amorphous SiO₂ with 4.1×10¹⁴ OH/cm², reaction [C4H10O3P]* + Ru(dmbd)(CO)3 → [C4H10O3P]Ru(dmbd)(CO)2* + CO (Ru(dmbd)(CO)3 = tricarbonyl(2,3-dimethylbutadiene)ruthenium) at a full inhibitor layer of butylphosphonic acid (bound by BuPO3H2 + OH* → PC4H10O3* + H2O; 3.4 per nm²), slab cell with a surface area of 1.45 nm² by r2SCAN+rVV10 (remark: not checked against measurements; an unconfirmed saddle; one patch of a glass that a learned potential made; the slab has a lower form) → apparent barrier (transition state vs. separated reactants) 0.82 eV, reaction barrier from the adsorbed state 1.56 eV